{"formula": "hexagonal NbSe₂(0001)/orthorhombic Rb₂ZnCl₄(001) interface", "xc": "r2SCAN+rVV10 with HSE06 band edges", "remark": "this method failed a lab check: a barrier's change between two metals on one substrate", "n-SBH [eV]": 4.37, "p-SBH [eV]": 1.60}
{"formula": "R-3m Bi2GeTe4(0001) on I4/mmm RbAgO(110)", "xc": "r2SCAN+rVV10", "work of separation [J/m^2]": 0.303, "minimum distance across the interface d_min [Å]": 3.40, "interfacial dipole energy [eV]": 1.17}
{"formula": "orthorhombic V₃B₄(112)/rhombohedral RbYS₂(0001) stack", "xc": "r2SCAN+rVV10", "remark": "this method failed a lab check: work of separation", "work of separation [J/m^2]": 0.377}
{"formula": "hexagonal WS₂(0001)/rhombohedral InSe(0001) stack", "xc": "r2SCAN+rVV10", "work of separation [J/m^2]": 0.262, "minimum distance across the interface d_min [Å]": 3.40, "interfacial dipole energy [eV]": -0.0307}
{"formula": "Fd-3m LaRh2(100) on Pm-3m LuMg(100)", "xc": "r2SCAN+rVV10", "work of separation [J/m^2]": 4.03, "minimum distance across the interface d_min [Å]": 2.55, "Φ(film) − Φ(substrate) [eV]": 0.660}
{"formula": "ZrSi on InAlAs2(001)", "xc": "DFT (r2SCAN)", "interface energy E_int [J/m^2]": 0.560}
{"formula": "R3m BaTiO3(11-20) on P4mm PbTiO3(100)", "xc": "r2SCAN+rVV10", "work of separation [J/m^2]": 1.83, "minimum distance across the interface d_min [Å]": 1.84, "interfacial dipole energy [eV]": 0.0265}
{"formula": "Bi₂SeS₂", "sg": "Pnma", "xc": "r2SCAN+D4", "shear modulus of elasticity [GPa]": 15, "E-modulus [GPa]": 39}
{"formula": "monolayer HfNBr stacked on monolayer GaSe", "xc": "HSE06 with r2SCAN's spin-orbit shift", "calculated bandgap of the bottom layer [eV]": 2.98, "calculated bandgap of the top layer [eV]": 2.97}
{"formula": "Im-3m Li(100) on Pm-3m NiAl(111), fit 4", "xc": "r2SCAN+rVV10", "work of separation [J/m^2]": 2.42, "minimum distance across the interface d_min [Å]": 2.40, "Φ(film) − Φ(substrate) [eV]": -1.35}
{"formula": "Cu(111) on K-ended KMgF3(001) (cubic perovskite structure)", "xc": "r2SCAN+rVV10", "remark": "this method failed a lab check: a work of adhesion's change between two substrates", "work of separation [J/m^2]": 0.320, "min(W_sep, 2γ_metal) [J/m^2]": 0.318, "contact angle [°]": 146}
{"formula": "BaMg₅Sn₂", "sg": "Immm", "xc": "DFT (r2SCAN)", "mass density [g/cm^3]": 3.77, "energy relative to the most stable decomposition products [meV/atom]": 23, "cohesive energy (E_coh) [eV per atom]": 2.47, "DOS at the Fermi level [per eV per atom]": 0.23}
{"formula": "hexagonal Mg(101̄0)/orthorhombic YGe₃(001) stack", "xc": "r2SCAN+rVV10", "work of separation [J/m^2]": 1.51, "minimum distance across the interface d_min [Å]": 2.57, "Φ(film) − Φ(substrate) [eV]": -0.386}
{"formula": "high-temperature BaGeO₃(001)/antiferroelectric PbZrO₃(011) stack", "xc": "r2SCAN+rVV10 with HSE06 band edges", "valence band discontinuity ΔEv (positive if higher in the film) [eV]": -1.17, "conduction band discontinuity ΔEc (positive if higher in the film) [eV]": 0.802}
{"formula": "cubic Nb₃Al₂C(100)/cubic Xe(100) interface", "xc": "r2SCAN+rVV10 with HSE06 band edges", "remark": "this method failed a lab check: a barrier's change between two metals on one substrate", "n-SBH [eV]": 2.15, "p-SBH [eV]": 4.82}
{"formula": "rhombohedral AgScO₂(011̄2)/orthorhombic ScAlN₂(010) [wurtzite (10-10)] stack, lattice match 2", "xc": "r2SCAN+rVV10 with HSE06 band edges", "valence band discontinuity ΔEv (positive if higher in the film) [eV]": -0.901, "conduction band discontinuity ΔEc (positive if higher in the film) [eV]": -1.59}
{"formula": "Fm-3m Li2O(111) on I-42d CuInSe2(101)", "xc": "r2SCAN+rVV10 with HSE06 band edges", "valence band discontinuity ΔEv (positive if higher in the film) [eV]": -1.51, "conduction band discontinuity ΔEc (positive if higher in the film) [eV]": 4.42}
{"formula": "ScGa", "sg": "Cmcm", "case": "partner: Mg(0001), face: (1 1 1)", "xc": "DFT (r2SCAN)", "W_adh with Mg(0001) (DFT, r²SCAN) [J/m^2]": 1.56, "Wad/W_coh with Mg(0001) (r2SCAN)": 1.28, "r²SCAN-calculated excess energy per unit area of the interface with Mg(0001) [J/m^2]": 0.30}
{"formula": "hexagonal CaP(101̄0)/cubic Ge(110) stack", "xc": "r2SCAN+rVV10", "work of separation [J/m^2]": 1.67, "minimum distance across the interface d_min [Å]": 2.48, "interfacial dipole energy [eV]": -2.24}
{"formula": "cubic LaB₆(111)/rhombohedral Sb₂Te₃(0001) stack", "xc": "r2SCAN+rVV10", "minimum distance across the interface d_min [Å]": 2.73, "interfacial dipole energy [eV]": -0.233}
{"formula": "3C-Ag(111)/fcc Cu(111) stack", "xc": "r2SCAN+rVV10", "work of separation [J/m^2]": 2.63, "minimum distance across the interface d_min [Å]": 2.49, "Φ(film) − Φ(substrate) [eV]": -0.437}
{"formula": "P6/mmm TaB2(10-11) on Ia-3 Gd2O3(110)", "xc": "r2SCAN+rVV10 with HSE06 band edges", "remark": "this method failed a lab check: a barrier's change between two metals on one substrate; 4f levels left out", "n-SBH [eV]": 1.92, "p-SBH [eV]": 3.47}
{"formula": "hexagonal NdGa₂(0001)/orthorhombic Ag₂GeS₃(100) stack", "xc": "r2SCAN+rVV10", "minimum distance across the interface d_min [Å]": 2.65, "interfacial dipole energy [eV]": -0.673}
{"formula": "FeCoB₂", "sg": "Pmc2₁", "xc": "DFT (r2SCAN)", "shear modulus of elasticity [GPa]": 155, "E-modulus [GPa]": 392}